DFT results

compound & symmetry & system & method & remark & result \\
\hline
CoInSn$_4$ & P4/mmm, #123 & - & LDA & - & density of states within about 0.2 eV of the Fermi level 0.608 states/eV per atom \\
MnFe2Pt & R-3m & - & rev-vdW-DF2 & not the ground state & magnetic moment 2.25 μB/atom \\
Na$_2$LaBiTeS$_3$ & Pm, #6 & +1% uniaxial strain along [001] & r2SCAN0 & - & theoretical band gap 3.25 eV \\
Ca$_4$Si$_2$Se$_7$S & Pm, #6 & +1.6% biaxial strain in the (100) plane, other dimensions held & PBEsol & without LO-TO splitting & highest zone-center phonon 468 cm-1 \\
Hf4CN3 & I4/mmm & - & PBEsol & - & density of states within about 0.2 eV of the Fermi level 0.261 states/eV per atom; shear modulus (Hill average) 183.9 GPa; Young's modulus (Hill average) 451.1 GPa; elastic constant C11 614.5 GPa; elastic constant C12 110.7 GPa; elastic constant C13 107.8 GPa \\
Cd$_3$Hg$_2$Te$_5$ & Imm2, #44 & - & r2SCAN & - & hole mass (harmonic mean over directions) 0.116 m_e \\
Cs4Li4Te3S & I4mm & - & DD-r2SCANH & - & theoretical band gap 3.92 eV \\
Mn5Si & Cmmm & - & AM05 & - & density of states within about 0.2 eV of the Fermi level 1.226 states/eV per atom; spin polarisation near the Fermi level 44.85 %; largest spin moment on one atom 2.205 μB \\
Sc$_3$In$_3$Al$_2$N$_8$ & P2/m, #10 & - & PBEsol & - & lowest optical phonon at the zone centre (negative if imaginary) 119.7 cm⁻¹; mean electronic relative permittivity 8.485; long-wavelength refractive index (mean over directions) 2.913 \\
RbCsY$_2$Se$_4$ & P$\bar{6}$m2, #187 & - & r2SCAN+D3(BJ)+SOC & - & hole mass (harmonic mean over directions) 0.619 m_e \\
MoSi2-type Au$_2$Al & - & +2% biaxial strain in the (110) plane & HSE06 & without LO-TO splitting & highest zone-center phonon 232 cm-1 \\
Nb$_2$Fe & P$\bar{3}$m1, #164 & on the lattice of Nb2Ru & r2SCAN & without LO-TO splitting & highest zone-center phonon 225 cm-1 \\
W$_3$MoSe$_2$Te$_6$ & P3m1, #156 & - & r2SCAN+rVV10 & without LO-TO splitting & highest zone-center phonon 295 cm-1 \\
MnRuNiAl & F$\bar{4}$3m, #216 & +0.75% uniaxial strain along [001] & SevenNet-0 (machine-learned potential) & without LO-TO splitting & highest zone-center phonon 285 cm-1 \\
YIn$_3$O$_6$ & R3, #146 & - & SevenNet-0 (machine-learned potential) & - & formation energy -2.08 eV/atom \\
Zr$_2$Nb & I4/mmm, #139 & - & HSE06 & - & theoretical band gap 0.00 eV \\
RbNa$_2$Bi & Fm$\bar{3}$m, #225 & - & HSE06 & - & formation energy -0.43 eV/atom \\
Pb$_3$CdSe$_2$Te$_2$ & R3m, #160 & - & rev-vdW-DF2 & - & hole mass (harmonic mean over directions) 0.237 m_e \\
LaCoAgSi$_2$ & F222, #22 & - & HSE06 & - & density of states within about 0.4 eV of the Fermi level 0.253 states/eV per atom; spin polarisation near the Fermi level -3.97 %; highest zone-centre vibration of the computed cell 394.0 cm⁻¹; largest spin moment on one atom 1.950 μB; energy of mixing from LaAg2Si2 and LaCo2Si2 in the I4/mmm structure -49.53 meV/atom \\
Au₂ZnSnSTe₃ & Cm, #8 & - & r2SCAN & without LO-TO splitting & highest zone-center phonon 265 cm-1 \\
InGa2Al3As4Sb2 & Cm & -1.5% uniaxial strain along [100] & HISS & - & theoretical smallest direct gap 1.226 eV; energy relative to the unstrained cell 1.909 meV/atom; uniaxial stress, positive in tension -1.605 GPa \\
TaZrC & P3m1, #156 & on the lattice of HfZrC & PBEsol & - & resistivity times mean free path, ρλ (in the basal plane) 8.579 10⁻¹⁶ Ω m²; resistivity times mean free path, ρλ (along c) 8.242 10⁻¹⁶ Ω m² \\
Li2SnO3 & Cmmm & +1.2% uniaxial strain along [100] & LDA & - & theoretical smallest direct gap 2.585 eV \\
VSiW & I4mm, #107 & - & SevenNet-l3i5 (machine-learned potential) & - & formation energy -0.31 eV/atom \\